bare (100)-oriented germanium surface with asymmetric dimers in a primitive (2×2) pattern, surface Ge atom (bonded to H and 3 Ge; 0.4 Å below the adsorbate-free surface's top heavy atom) beside reacted HI (split into I (on Ge) and H (on Ge)), adsorbate coverage of 0.78 per nm² | PBEsol ΔSCF on r2SCAN+rVV10 geometries (remark: its lab check passed, but had no case like this; a 3p hole stands in for the 3d one; other products may be lower) | core-level Ge 3d5/2 binding energy (from the vacuum level of the adsorbate-free surface, calibrated to one measured line): 33.99 eV | core-level Ge 3d5/2 binding-energy shift (relative to the substrate's own line): 0.17 eV